r2SCAN gives NaCa$_{4}$(BO$_{3}$)$_{3}$ (Ama2) an elastic constant (C44) of 44.2 GPa, an elastic constant (C55) of 22.2 GPa and an elastic constant (C66) of 45.2 GPa. r2SCAN+U and HSE06 gives CeB$_{4}$O$_{6}$(OH)$_{2}$Cl (Cc) an elastic constant (C44) of 26.8 GPa, an elastic constant (C55) of 25.1 GPa, an elastic constant (C66) of 77.0 GPa, an elastic constant (C15) of 4.2 GPa, an elastic constant (C25) of 0.6 GPa and an elastic constant (C35) of -2.6 GPa. r2SCAN predicts that ordered AlAs$_{0.5}$P$_{0.5}$ (P-4m2) has an elastic constant (C11) of 157 GPa, an elastic constant (C12) of 31.6 GPa, an elastic constant (C13) of 61.0 GPa, an elastic constant (C33) of 127 GPa, an elastic constant (C44) of 62.2 GPa and an elastic constant (C66) of 32.9 GPa. r2SCAN predicts that BaZn(BO$_{3}$)F (P-6) has an elastic constant (C11) of 154 GPa, an elastic constant (C12) of 76.8 GPa, an elastic constant (C13) of 61.0 GPa, an elastic constant (C33) of 129 GPa and an elastic constant (C44) of 23.6 GPa. r2SCAN and HSE06 predicts that GdY$_{7}$O$_{12}$ (I2$_{1}$2$_{1}$2$_{1}$) has an elastic constant (C44) of 73.0 GPa, an elastic constant (C55) of 73.6 GPa and an elastic constant (C66) of 73.6 GPa. r2SCAN predicts that Li$_{2}$SnTeO$_{6}$ (Pnn2) has an elastic constant (C11) of 145 GPa, an elastic constant (C12) of 41.8 GPa, an elastic constant (C13) of 73.2 GPa, an elastic constant (C22) of 271 GPa, an elastic constant (C23) of 93.9 GPa and an elastic constant (C33) of 214 GPa. PBEsol+U gives Ag$_{3}$IrF$_{7}$ (Cm) an elastic constant (C11) of 42.1 GPa, an elastic constant (C12) of 31.2 GPa, an elastic constant (C13) of 31.7 GPa, an elastic constant (C22) of 58.7 GPa, an elastic constant (C23) of 33.7 GPa and an elastic constant (C33) of 64.7 GPa. r2SCAN predicts that MgHgZn$_{2}$S$_{4}$ (I-42m) has an elastic constant (C11) of 85.6 GPa, an elastic constant (C12) of 57.7 GPa, an elastic constant (C13) of 58.7 GPa, an elastic constant (C33) of 93.2 GPa, an elastic constant (C44) of 33.8 GPa and an elastic constant (C66) of 37.1 GPa.